First-principles data

According to r2SCAN+rVV10, Cs3RhO3 (space group Cmcm) has a main component Vzz of the EFG tensor at Rh of -41.0 ×10²¹ V/m² and an EFG asymmetry parameter η at the Rh site of 0.10.

According to r2SCAN, Ba3LaB24 (space group P4/mmm) has a mean atoms-in-molecules (AIM) basin volume for Ba of 21.7 Å3, a mean atoms-in-molecules (AIM) basin volume for La of 20.2 Å3 and a mean atoms-in-molecules (AIM) basin volume for B of 9.1 Å3.